According to r2SCAN+rVV10, Au₃ScCl₆ [#148] has a change of the mean refractive index with pressure of 65.43 10⁻³ per GPa, a largest stress-optic coefficient of 53.7 per TPa, a largest acousto-optic figure of merit for longitudinal sound of 253.85 10⁻¹⁵ s³/kg and a largest Brillouin figure n⁷p²/ρv of 1231.2 10⁻⁹ m² s/kg. At the r2SCAN+rVV10 level, RbAuSe [#63] shows a change of the mean refractive index with pressure of 53.50 10⁻³ per GPa, a largest stress-optic coefficient of 42.28 per TPa, a largest acousto-optic figure of merit for longitudinal sound of 157.5 10⁻¹⁵ s³/kg and a largest Brillouin figure n⁷p²/ρv of 1172.1 10⁻⁹ m² s/kg. At the r2SCAN+rVV10 level, zinc hydroxide [#19] shows a change of the mean refractive index with pressure of 7.12 10⁻³ per GPa, a largest stress-optic coefficient of 13.5 per TPa, a largest acousto-optic figure of merit for longitudinal sound of 3.38 10⁻¹⁵ s³/kg and a largest Brillouin figure n⁷p²/ρv of 103.6 10⁻⁹ m² s/kg. According to DFT-r2SCAN, LuCuS2 [P3m1] has a change of the mean refractive index with pressure of 12.54 10⁻³ per GPa, a largest stress-optic coefficient of 27 per TPa and a largest acousto-optic figure of merit for longitudinal sound of 17.07 10⁻¹⁵ s³/kg. At the r2SCAN+rVV10 level, barium hexafluoroplumbate [#12] shows a change of the mean refractive index with pressure of 11.24 10⁻³ per GPa, a largest stress-optic coefficient of 12.4 per TPa, a largest acousto-optic figure of merit for longitudinal sound of 11.01 10⁻¹⁵ s³/kg and a largest Brillouin figure n⁷p²/ρv of 109.5 10⁻⁹ m² s/kg. According to r2SCAN+rVV10, RbF3 [Pnnm] has a change of the mean refractive index with pressure of 36.35 10⁻³ per GPa, a largest stress-optic coefficient of 86.57 per TPa, a largest acousto-optic figure of merit for longitudinal sound of 106.1 10⁻¹⁵ s³/kg and a largest Brillouin figure n⁷p²/ρv of 742.4 10⁻⁹ m² s/kg. According to DFT-r2SCAN, CsBiF6 [R-3] has a change of the mean refractive index with pressure of 33.85 10⁻³ per GPa, a largest stress-optic coefficient of 9.24 per TPa and a largest acousto-optic figure of merit for longitudinal sound of 28.3 10⁻¹⁵ s³/kg. According to r2SCAN+rVV10, Lu₄Nb₃O₁₂(AsO₄) [#81] has a change of the mean refractive index with pressure of 3.19 10⁻³ per GPa, a largest acousto-optic figure of merit for longitudinal sound of 2.73 10⁻¹⁵ s³/kg and a largest Brillouin figure n⁷p²/ρv of 93.9 10⁻⁹ m² s/kg. According to r2SCAN+rVV10, CsSbSe₂ [#14] has a change of the mean refractive index with pressure of 71.24 10⁻³ per GPa, a largest stress-optic coefficient of 61.41 per TPa, a largest acousto-optic figure of merit for longitudinal sound of 282.49 10⁻¹⁵ s³/kg and a largest Brillouin figure n⁷p²/ρv of 3062 10⁻⁹ m² s/kg. At the DFT-r2SCAN level, rubidium calcium hydride [#221] shows a change of the mean refractive index with pressure of 10.49 10⁻³ per GPa, a largest stress-optic coefficient of 3.06 per TPa and a largest acousto-optic figure of merit for longitudinal sound of 1.60 10⁻¹⁵ s³/kg. At the r2SCAN+rVV10 level, K₃Ag₃P₂ [#166] shows a change of the mean refractive index with pressure of 43.29 10⁻³ per GPa, a largest stress-optic coefficient of 78.2 per TPa, a largest acousto-optic figure of merit for longitudinal sound of 156.9 10⁻¹⁵ s³/kg and a largest Brillouin figure n⁷p²/ρv of 1530.3 10⁻⁹ m² s/kg. According to r2SCAN+rVV10, RbNa2Nb3O9 [P3c1] has a change of the mean refractive index with pressure of 9.75 10⁻³ per GPa, a largest stress-optic coefficient of 132.9 per TPa, a largest acousto-optic figure of merit for longitudinal sound of 26.29 10⁻¹⁵ s³/kg and a largest Brillouin figure n⁷p²/ρv of 1383.3 10⁻⁹ m² s/kg. According to r2SCAN+rVV10, rocksalt barium telluride has a change of the mean refractive index with pressure of 22.56 10⁻³ per GPa, a largest stress-optic coefficient of 21.33 per TPa, a largest acousto-optic figure of merit for longitudinal sound of 28.1 10⁻¹⁵ s³/kg and a largest Brillouin figure n⁷p²/ρv of 690.3 10⁻⁹ m² s/kg. According to r2SCAN+rVV10, Tl₂MgSiSe₄ [#121] has a change of the mean refractive index with pressure of 39.31 10⁻³ per GPa, a largest stress-optic coefficient of 53.46 per TPa, a largest acousto-optic figure of merit for longitudinal sound of 92.49 10⁻¹⁵ s³/kg and a largest Brillouin figure n⁷p²/ρv of 1148 10⁻⁹ m² s/kg. According to r2SCAN+rVV10, Na₄Zr₃S₁₄ [#15] has a change of the mean refractive index with pressure of 63.38 10⁻³ per GPa, a largest acousto-optic figure of merit for longitudinal sound of 131.61 10⁻¹⁵ s³/kg and a largest Brillouin figure n⁷p²/ρv of 2804 10⁻⁹ m² s/kg. According to r2SCAN+rVV10, Y₄Nb₃O₁₂(AsO₄) [#5] has a change of the mean refractive index with pressure of 2.68 10⁻³ per GPa, a largest stress-optic coefficient of 32.8 per TPa, a largest acousto-optic figure of merit for longitudinal sound of 1.32 10⁻¹⁵ s³/kg and a largest Brillouin figure n⁷p²/ρv of 85.1 10⁻⁹ m² s/kg.